Ta6C5 (P3112) by r2SCAN -> ΔE_f -0.72 eV/atom
Ta5C4N (I4/m) by r2SCAN -> ΔE_f -0.78 eV/atom